{"formula": "Ge2SiSe4Br4", "sg": "P2221", "case": "As on the Se site", "xc": "r2SCAN+rVV10, against HSE06's band edges", "defect's acceptor level, above the valence-band top [eV]": 1.71, "peak energy of the acceptor's emission [eV]": 0.60, "defect's classical barrier to capture [eV]": 0.19}
{"formula": "ordered Sn0.5Ge0.5Te0.5Se0.25S0.25", "sg": "Pmc21", "case": "(0 0 1) surface plane", "xc": "r2SCAN+rVV10", "surface energy [J/m2]": 0.29}
{"formula": "K3Cu3P2", "sg": "R-3m", "xc": "DFT-r2SCAN", "net magnetic moment [μB/atom]": 0.00}
{"formula": "Be2Sc2Al4O11", "sg": "C2/c", "case": "(3 1 -1) surface plane", "xc": "DFT-r2SCAN", "surface energy [J/m2]": 1.63}
{"formula": "ordered Cs0.9375Na0.0625CaIBr2", "sg": "Cm", "case": "NSP calculation", "xc": "r2SCAN0", "formation energy [eV/atom]": -2.19}
{"formula": "Zn8I2O15", "sg": "P-31m", "xc": "DFT-HSE06", "computed band gap [eV]": 1.97}
{"formula": "LaPd3Si", "sg": "P4mm", "xc": "DFT-PBEsol", "net magnetic moment [μB/atom]": 0.00}
{"formula": "AlSiC2", "sg": "P-3m1", "xc": "DFT-r2SCAN", "formation energy [eV/atom]": -0.02}
{"formula": "A15 V3Si", "sg": "Pm-3n", "case": "(100) surface", "xc": "PET-MAD, on structures that it relaxed and DFT didn't", "remark": "on (100), next to V", "barrier to splitting adsorbed CH4 by a learned potential, which relaxed the structures [eV]": 0.35, "transition-state energy for splitting CH4 by a learned potential, which relaxed the structures [eV]": -0.13, "energy of CH4's fragments side by side by a learned potential, which relaxed the structures [eV]": -1.04}
{"formula": "Al4HfCSe6", "sg": "F-43m", "case": "(3 3 1) surface plane", "xc": "DFT-r2SCAN", "remark": "perhaps lowered by a distortion", "surface energy [J/m2]": 0.73}
{"formula": "Li2MgNi2CuAs3", "sg": "Amm2", "xc": "DFT-r2SCAN", "density [g/cm³]": 5.69, "energy above competing phases [meV/atom]": 74, "cohesive energy [eV/atom]": 3.45, "states at Fermi level [per eV per atom]": 0.43}
{"formula": "Cs2SrF4", "sg": "Cmce", "xc": "r2SCAN+rVV10", "volume [Å³/atom]": 23.4}
{"formula": "scheelite-type scandium vanadate", "sg": "I41/a", "xc": "DFT-r2SCAN", "density [g/cm³]": 4.25, "energy above competing phases [meV/atom]": 24, "cohesive energy [eV/atom]": 6.46, "measured": "ScVO4 (I41/amd): density 3600 kg/m³, or 3.6 g/cm³"}
{"formula": "BaMg2Pt3", "sg": "P6/mmm", "xc": "DFT-r2SCAN", "formation energy [eV/atom]": -0.81}
{"formula": "Pt8Al", "sg": "I4/mmm", "xc": "DFT-r2SCAN", "shear modulus [GPa]": 77, "Young's modulus [GPa]": 210}
{"formula": "ThMg26B54", "sg": "P6/mmm", "xc": "DFT-r2SCAN", "density [g/cm³]": 3.04, "cohesive energy [eV/atom]": 4.93, "states at Fermi level [per eV per atom]": 0.217}
{"formula": "ScHf2ZrN5", "sg": "Cmcm", "xc": "DFT-r2SCAN", "net magnetic moment [μB/atom]": 0.00}
{"formula": "MnN", "sg": "P-4m2", "xc": "DFT-r2SCAN", "remark": "the magnetic order is undecided", "largest atomic moment [μB]": 2.45, "magnetisation [T]": 0.00, "size of the spin polarisation at Fermi level [%]": 0.00, "lead of parallel spins over the best other order [meV per magnetic atom]": -100.8, "measured": "MnN (θ, tetragonally distorted rocksalt, I4/mmm): ordered moment 3.3 μB (for Mn, 298 K, neutron powder diffraction)"}
{"formula": "La3Tl2", "sg": "P4/mbm", "xc": "DFT-r2SCAN", "volume [Å³/atom]": 34.1}
{"formula": "Ta3Be2Si", "sg": "Pnma", "xc": "DFT-r2SCAN", "formation energy [eV/atom]": -0.49}
{"formula": "TaPd6Al", "sg": "P63/mmc", "xc": "DFT-r2SCAN", "computed band gap [eV]": 0.00}
{"formula": "AcOsGe3", "sg": "Pm-3n", "case": "(1 1 0) surface plane", "xc": "DFT-r2SCAN", "surface energy [J/m2]": 1.01}
{"formula": "MgIrIn", "sg": "Fddd", "xc": "r2SCAN+rVV10", "formation energy [eV/atom]": -0.32}
{"formula": "YSc5N6", "sg": "C2/m", "xc": "DFT-r2SCAN", "bulk modulus [GPa]": 203}